[PBEsol on r2SCAN geometries] TiSi2 (space group Fddd), Ag on Ti's site, rich limits set by the pure elements or spontaneous vacancies, ignoring other compounds (remark: not checked against measurements): solution energy of Ag under Ti-rich conditions, relative to bulk Ag = 3.42 eV, solution energy of Ag under Si-rich conditions, relative to bulk Ag = 1.41 eV
[HISS] 4H-silicon carbide, magnesium-vacancy pair (Mg_Si–V_C), on the hexagonal site of Si and the quasi-cubic site of C, net spin 1 μB at charge +1 and 0 μB at charge 0 (remark: from an extrapolated curve; such barriers missed their lab check, and real ones can be far lower): classical h⁺ capture barrier (CCD curve crossing, q_initial = 0) = 0.01 eV
[r2SCAN on r2SCAN+rVV10 geometries] F-terminated amorphous HfO2 (6.7 F nm⁻²), O atom (in ClMoO2; bonded to Mo, and to Hf of the surface; one of 2 alike) of reacted MoO2Cl2 (split into ClMoO2 (on Hf and O) and Cl (on Hf)), coverage 0.84 per nm² (remark: one small patch, and a learned potential made the glass; the surface is metastable, as it has a lower form; other products may be lower): ground-state Bader charge of O = -0.93 e, O Bader charge (core-hole state, incl. hole charge) = -0.61 e, screening electrons gained by the adsorbate with the core hole (Bader count, which overstates charge transfer) = 0.32
[r2SCAN on r2SCAN+rVV10 geometries] 0.5 ML O(3-fold hollow)/Mo(110)-(2×1), surface Mo atom (bonded to 2 O and 10 Mo, and to S of the adsorbate; 1.1 Å below the adsorbate-free surface's top heavy atom) beside reacted BuSH (split into C4H9S (on Mo) and H (on Mo)), coverage 0.89 per nm² (remark: other products may be lower): ground-state Bader charge of Mo = 0.75 e, Mo Bader charge (core-hole state, incl. hole charge) = 0.28 e
[r2SCAN+rVV10] AlMe2(OiPr) adsorbed on amorphous InGaZnO4 with 6.9 OH per nm², coverage 0.86 per nm², intact (remark: one small patch, and a learned potential made the glass; the surface is metastable, as it has a lower form; a bond of the surface opens): deformation energy of the surface = 1.91 eV, deformation energy of the adsorbate = 1.35 eV, interaction term of the adsorption energy, with adsorbate and surface in their deformed geometries = -6.23 eV, nonlocal vdW term of the adsorption energy = -0.52 eV
[RPA@PBEsol//rev-vdW-DF2] CsCl-type ruthenium monosilicide (remark: not checked against measurements): ΔH_f = -0.61 eV per atom [experimental value: RuSi (phase not stated): formation enthalpy -84.098 kJ/mol]
[scalar-relativistic ωB97M-V] two-atom system of uncharged La and Au in free space, lowest electronic state found, relative to the separate atoms (remark: not checked against measurements): energy relative to the separated atoms at R = 0.9 Å = 554.8 eV, energy relative to the separated atoms at R = 1 Å = 343.7 eV, energy relative to the separated atoms at R = 1.1 Å = 214.2 eV, energy relative to the separated atoms at R = 1.2 Å = 134.8 eV, energy relative to the separated atoms at R = 1.3 Å = 85.60 eV, energy relative to the separated atoms at R = 1.4 Å = 54.53 eV
[RPBE on rescaled rev-vdW-DF2 geometries] Cl out-diffusion at the Al-terminated θ-CuAl2(001) surface, 1.4 Cl atoms/nm², from its most stable site 2.15 to 4.3 Å deep to that up to 2.15 Å deep (remark: not checked against measurements; metastable, as a structure with a displaced host atom lies lower): overall ΔE‡ (no ZPE correction) = 0.63 eV
[LAK on r2SCAN geometries] amorphous In-Ga-Zn oxide (In:Ga:Zn = 1:4:1), Ga atom (bonded to 5 O at 1.85 to 2.08 Å), defect-free, quenched sample 1 (remark: such values missed their lab check; a learned potential made the glass): ⁷¹Ga quadrupolar coupling constant C_Q = -12.9 MHz
[ωB97X-D3(BJ)] gaseous SnH(OH)3⁺, doublet, cation of: hydridotrihydroxotin: zero-point vibrational energy = 1.273 eV, harmonic frequency of the softest vibrational mode = 133 1/cm, harmonic wavenumber of the highest-frequency mode = 3858 1/cm
[PBEsol] polar orthorhombic (space group No. 29) Hf0.5Zr0.5O2 with Si on 3.12% of cation sites and uncompensated V_O on 3.12% of the O sublattice, stress-free, one quasi-random Zr16Hf15SiO62 cell (remark: not checked against measurements): a lattice parameter = 5.241 angstrom, lattice constant b = 5.013 angstrom, cell parameter c = 5.059 angstrom
[RPBE-D3//r2SCAN+rVV10] HF on the Ge(100)-(2×1):H surface, one H on every dimer atom, coverage 0.78 per nm², intact (remark: not checked against measurements): electronic adsorption energy ΔE_ads, exothermic negative = -0.17 eV
[r2SCAN+rVV10] acetylacetone (enol) adsorbed on hydroxylated hexagonal La2O3(0001), with 10.0 OH per nm², coverage 0.83 per nm², intact (remark: not checked against measurements; one of several forms of this termination; the surface is metastable, as it has a lower form; at best metastable, as a reacted form is lower in r2SCAN+rVV10; a bond of the surface opens): electronic adsorption energy ΔE_ads, exothermic negative = -1.17 eV
[HSE06-D3//r2SCAN+rVV10] HF on hydroxylated α-Al2O3(0001) (5.1 terminal OH, 5.1 bridging OH per nm²), coverage 0.73 per nm², reacted: split into F (on Al) and OH2 (with OH from the surface, unbound), 1 F-H bond opened (remark: not checked against measurements; other products may be lower): E_ads for reactive adsorption from the gas phase (negative if exothermic) = -1.37 eV
[HSE06] substitutional N at the O site in a-InGaZnO with In:Ga:Zn = 3:2:1, at an O site originally bonded to Ga at 1.89 Å, Zn at 1.94 Å, In at 2.18 Å, In at 2.49 Å, Fermi level at the conduction band minimum, against ½N2 and ½O2 (remark: a learned potential made the glass; not checked against measurements, and a related check on crystals missed; a single hole may be bound too weakly; one site in one model): energy required to form the defect in charge state 0 = 4.79 eV
[BEEF-vdW on rescaled rev-vdW-DF2 geometries] Al/Sc-terminated Al3Sc(111) with one outermost Al atom replaced by Mg (remark: the same calculation in rev-vdW-DF2 missed its lab check on pure metals): Mg-for-Al substitution energy vs. solid magnesium and aluminum = 0.40 eV, energy change on moving the impurity to this site from an equivalent site 4.9 Å below the surface = -0.20 eV
[HSE06 on r2SCAN geometries] Ga-Zn-O in the amorphous phase (Ga:Zn at. ratio 1:5), Zn atom (bonded to 4 O; 3.82 Å from the defect) at an O vacancy (charge +2; the missing O was bonded to 4 Zn; nearest metals Zn at 2.3 Å, Zn at 2.7 Å, Zn at 2.8 Å, Zn at 3.4 Å and Zn at 3.7 Å) (remark: such values missed their lab check; a learned potential made the glass): ⁶⁷Zn NMR quadrupolar coupling parameter C_Q = -27.5 MHz
[rev-vdW-DF2//r2SCAN+rVV10] 2×1-reconstructed Si(001), otherwise H-terminated, reaction SiH4(g) → SiH3* + H* (dissociative adsorption) at neighbouring atoms of two dimers in one row (bare Si and bare Si), 2.36 nm² cell (remark: not checked against measurements): pre-reaction adsorption energy, negative when bound = -0.29 eV, energy of reaction, from isolated reactants to product = -2.46 eV
[ωB97M-V//ωB97X-D3(BJ)] the gas-phase dissociation Ga(MeCp)Me2 → Ga(MeCp)Me + CH3 (remark: not checked against measurements): bond strength (BDE, 0 K) = 3.12 eV
[PBEsol (partly with r2SCAN force constants) + T-matrix and Boltzmann transport] cubic indium phosphide (space group F-43m), carbon substituting for phosphorus (C_P), charge -1, no free-carrier scattering (remark: the same calculation in r2SCAN missed its lab check on dopants that give free carriers; the defect's scattering is probably a little low): number density of defects degrading the 300 K lattice thermal conductivity by 10% = 1.5e+19 cm^-3, number density of defects degrading the 300 K lattice thermal conductivity by 50% = 2.6e+20 cm^-3
[DD-RSH-CAM] cubic dysprosia, boron substituting for oxygen (B_O) (remark: a charge may not be stable; the host's gap may be too wide; 4f levels left out): (+2/+1) defect level above the top of the valence band = 5.19 eV, (+2/+1) defect level below the bottom of the conduction band = 1.55 eV, (+1/0) defect level above the top of the valence band = 5.25 eV, (+1/0) defect level below the bottom of the conduction band = 1.49 eV, (0/-1) defect level above the top of the valence band = 5.34 eV, (0/-1) defect level below the bottom of the conduction band = 1.40 eV
[r²SCAN] amorphous InGaZnO_x (In/Ga/Zn molar ratio 1/1/2), Zn atom (bonded to 4 O; 3.26 Å from the defect) at interstitial H (charge -1; as H on metal; nearest metals In at 1.8 Å, In at 1.9 Å, Zn at 2.2 Å, Zn at 2.9 Å and Zn at 3.2 Å) (remark: not checked against measurements; a learned potential made the glass; usually not the lowest form at this charge; includes a lasting rearrangement of the glass; without the cell's charged background, about 0.2 eV higher per unit of positive charge; with the core hole its sign may differ): initial-state chemical shift of the Zn 1s binding energy from its mean in the defect-free film = -0.16 eV, ΔE_B(Zn 1s, initial state) with respect to the same site in the defect-free cell = -0.36 eV
[HSE06] interstitial F in amorphous In-Ga-Zn oxide (In:Ga:Zn = 1:3:2), at a site where it rests at charge -1 as a fluoride ion, with F bonded to Zn at 1.97 Å, Zn at 2.03 Å, Zn at 2.15 Å, Fermi level at the conduction band minimum, against ½F2 (remark: a learned potential made the glass; not checked against measurements; one site in one model): energy required to form the defect in charge state -1 = -3.13 eV
[LDA] rutile TiO2 with 1 N_O and 1 H_i per 8-f.u. cell, lowest arrangement found, stress-free, space group Cm, the ideal rutile cell's axes a ≤ b (remark: the same calculation in PBEsol on the r2SCAN+rVV10 structure missed its lab check): high-frequency dielectric constant along a = 7.55, high-frequency relative permittivity ε_∞ in the b direction = 7.67, cc component of the high-frequency dielectric tensor ε_∞ = 8.87
[r2SCAN+rVV10] C2H6 adsorbed on a freestanding MoS2 monolayer with one S vacancy per 16 top-layer S sites, coverage 0.72 per nm², intact: minimum nonbonded H(ads)···Mo(surf) distance = 3.56 angstrom, largest Δr(C–H) upon adsorption = 0.002 angstrom, largest change in C-C bond length on adsorption = 0.000 angstrom
[RPBE ΔSCF on r2SCAN+rVV10 geometries] bare Cu(111), Ge atom (in Ge2H5; bonded to 2 H and Ge, and to 3 Cu of the surface) of reacted Ge2H6 (split into Ge2H5 (on Cu) and H (on Cu)), coverage 1.14 per nm² (remark: not checked against measurements; a 3p hole stands in for the 3d one; other products may be lower): work-function-corrected Ge 3d5/2 BE shift (adsorbate-free surface Φ added) relative to Ge bonded to 3 H and Ge in gas-phase Ge2H6 = -2.32 eV
[PBE0-D3(BJ)//ωB97X-D3(BJ)] gas-phase ion-pair formation e⁻ + GaH2Ph → GaHPh⁺ + H⁻ + e⁻ (remark: not checked against measurements): 0 K thermochemical limit for the reaction = 8.98 eV
[LDA] polar orthorhombic (Pca21) HfO2 with Zr on 50% of the cation sites, with the dopants filling adjacent cation planes in turn, normal to the polar phase's b axis, stress-free, Hf16Zr16O64 cell (remark: not checked against measurements): ⟨ε_∞⟩ = 5.33
[r²SCAN] amorphous InGaZnO_x (In/Ga/Zn molar ratio 10/1/1), In atom (bonded to 5 O and 1 H; to 5 O without the defect; 1.83 Å from the defect) at interstitial H (charge -1; as H on metal; nearest metals In at 1.8 Å, In at 1.8 Å, In at 3.2 Å, In at 3.3 Å and In at 3.5 Å) (remark: such values missed their lab check, which had only other elements; a learned potential made the glass; usually not the lowest form at this charge; includes a lasting rearrangement of the glass): ¹¹⁵In quadrupole coupling C_Q (eQV_zz/h) = -163 MHz, EFG asymmetry parameter η = 0.07
[r2SCAN+rVV10] hydroxylated α-cristobalite SiO2(101) with 4.9 single silanols per nm², reaction O-Hf(MeCp)2(OMe)* + H2O + H2O → O-Hf(MeCp)2(OH)* + MeOH + H2O (co-reactant's ligand exchange; following O-H* + Hf(MeCp)2Me(OMe) → O-Hf(MeCp)2(OMe)* + CH4; the grafted Hf is bonded to one O of the surface), 1.63 nm² cell (remark: not checked against measurements): co-adsorption energy of both molecules before reaction, negative if bound = -1.26 eV, energy change on going from the separated reactants to the separated products = 0.34 eV, reaction energy ΔE, separated reactants → separated products, at the most favorable site found = -0.07 eV, reaction energy from separated reactants to adsorbed products, before desorption = -0.55 eV, combined desorption energy of both gas-phase products = 0.89 eV
[r2SCAN molecular dynamics] bare GaAs(110) slab, recoil ejection of As from the surface, kick along the outward normal to the As atom, which has 3 As-Ga bonds to the surface and is outermost, 1.35 nm² cell at 0 K, one trajectory after a recoil of 7.916 eV: restoring force F acting on the recoiling As atom at 152.2 fs = 0.59 eV/Å, restoring force F acting on the recoiling As atom at 206.05 fs = 0.20 eV/Å
[ωB97X-D3(BJ)] gaseous NiOF⁻, triplet, anion of: fluorooxonickel: harmonic normal-mode frequency no. 1 of 4 counted from the lowest = 172 1/cm, harmonic normal-mode frequency no. 2 of 4 counted from the lowest = 175 1/cm, harmonic normal-mode frequency no. 3 of 4 counted from the lowest = 542 1/cm, harmonic normal-mode frequency no. 4 of 4 counted from the lowest = 911 1/cm